Within DFT (r2SCAN), K2MoO4 (C2/m) is found to have an electronic permittivity by r2SCAN of 2.60.

CdThF6 (P-6m2, no. 187) was studied in DFT (r2SCAN), where its volume equals 13 Å³ per atom.

Cu3Au-type NaPb3 was studied in r2SCAN+rVV10, where its energy of formation equals -0.2 eV per atom.

WReSiB (Cmcm, no. 63) was studied in DFT (r2SCAN), where its density equals 14.33 g/cm³, its energy above competing phases equals 18 meV/atom, its cohesive energy equals 6.94 eV/atom and its states at Fermi level equals 0.32 per eV per atom.

HF + CF₃COOH (T = 120 °C, p = 20000 Pa) was studied in PBE-D3 (remark: the pressure is the additive's, beside 1,000 Pa of HF), where its helper's saddle energy on nitride equals -0.64 eV, its helper's share of the nitride's rate equals 1, its log10 of the nitride's etch rate in nm/min equals 2.79 and its log10 of the selectivity for nitride equals 8.24.

NaVO3·H2O (Pna2_1, no. 33) was studied in an optimally tuned hybrid (PBE-based), where its computed excess of the least direct gap over the band gap, by the optimally tuned hybrid equals 0.15 eV, its tuned share of exact exchange at short range equals 21.2 % and its spread of the Wannier function that it's tuned on equals 1.11 Å².

Within r2SCAN+rVV10, the (0001) surface of SrCd2Br6 (P-31m) (against: CdTe) is found to have a semilocal ionisation energy of 7.63 eV and a semilocal electron affinity of 4.07 eV.

The (10-14) surface of CsTaB6O12 (R-3) was studied in r2SCAN+rVV10, where its surface energy equals 0.4 J/m².